When a freestanding anatase-phase (I41/amd) TiO2 nanosheet with (112) faces and 6 cation layers (HCl uptake: 1 per 29 Å² per face) is calculated with LDA on r2SCAN+rVV10 geometries (remark: not checked against measurements; these methods wrongly put other TiO2 phases below rutile), the energy above the bulk rutile polymorph (P42/mnm) plus free HCl at 0 K is 46.9 meV per cation and the E_bulk(parent crystal) − E_bulk(rutile, P42/mnm) is -35.8 meV per cation.